Calculated properties

CdZn4SSe4 (#119)
functional: evGW0@r²SCAN
calculated lowest direct band-gap energy E_dir: 2.436 eV

As4Se2S3 (C2/c), -2.4% uniaxial strain along [100]
functional: revPBE0
calculated lowest direct band-gap energy E_dir: 2.187 eV
median of the energy distribution of optical transitions: 5.529 eV

AlB4N5 (#44)
functional: r²SCAN
calculated lowest direct band-gap energy E_dir: 3.910 eV

BaCdNH (#186)
functional: DD-r²SCANH
calculated lowest direct band-gap energy E_dir: 2.447 eV
median of the energy distribution of optical transitions: 5.504 eV

C12H8AuN5O3 (C2), +1.5% biaxial strain in the (001) plane
functional: LDA
calculated lowest direct band-gap energy E_dir: 1.121 eV

ScBN2 (Pmma)
functional: r²SCAN+rVV10
calculated lowest direct band-gap energy E_dir: 1.703 eV

C22H19NOSe (#1)
functional: HSE06+D3(BJ)
calculated lowest direct band-gap energy E_dir: 3.138 eV

C6H14Te5 (#5), pressurized to 3 GPa
functional: HSE12s
calculated lowest direct band-gap energy E_dir: 3.010 eV